Calculated properties

Q: What does r²SCAN give for wurtzite BeS in P63mc?
A: The volume per atom is 14.5 Å3/atom.

Q: What does r²SCAN give for CsRb2BiF6 in R3 (-1% (0001) biaxial strain)?
A: The lowest optical-branch frequency at the BZ center (negative for an imaginary mode) is 61.97 cm⁻¹, the mean electronic dielectric constant ε∞ is 2.177, the zero-frequency electronic refractive index (directional average) is 1.476 and the Δn (ne − no) is -0.015.

Task: estimate the rVV10 result for TiZrSnS6 in Cm (under biaxial strain of +1.6% in the (001) plane, other dimensions fixed).
Answer: lowest optical-branch frequency at the BZ center (negative for an imaginary mode) -76.48 cm⁻¹

Q: What does vdW-DF3-opt1 give for Rb2TeBr6 in I4/m?
A: The volume per atom is 33.4 Å3/atom.

Task: estimate the r²SCAN result for ScHfB4 in Immm.
Answer: DOS within ~0.2 eV of EF 0.185 states/eV per atom, polarization-averaged intraband plasma energy 5.450 eV and orientationally averaged ρλ figure of merit 12.94 10⁻¹⁶ Ω m²

Task: estimate the r²SCAN result for HfTa2N in P4/nmm.
Answer: lowest optical-branch frequency at the BZ center (negative for an imaginary mode) 74.73 cm⁻¹

Q: What does PET-MAD-S 1.6 (machine-learned potential) give for Sr2Ag3In in Cm (at 1 GPa)?
A: The lowest optical-branch frequency at the BZ center (negative for an imaginary mode) is 57.96 cm⁻¹.

Q: What does PBEsol give for Cd2PbZnSe4 in I-42m?
A: The average electron effective mass is 0.32 m_0.